{"compound": "Cu self-diffusion along the Σ13 (431)[-111] symmetric tilt grain boundary in fcc Cu", "method": "DFT (PBEsol)", "remark": "the same calculation in r2SCAN missed its lab check", "Q = E_f + Em along [-111] (E_f = 0 if no defect must form) [eV]": 1.18, "Q = E_f + Em along [2-57] (E_f = 0 if no defect must form) [eV]": 1.18, "change in diffusion activation energy from bulk to boundary (direction of lowest activation energy) [eV]": -0.89}
{"compound": "C diffusion along the Σ9 (221)[1-10] symmetric tilt grain boundary in fcc Rh", "method": "DFT (r2SCAN)", "remark": "this method missed its lab check", "Q = E_f + Em along [1-10] (E_f = 0 if no defect must form) [eV]": 0.47, "Q = E_f + Em along [11-4] (E_f = 0 if no defect must form) [eV]": 1.82, "change in diffusion activation energy from bulk to boundary (direction of lowest activation energy) [eV]": -1.14, "Ea,gb(min) − Ea,bulk + ΔE_seg [eV]": -1.78}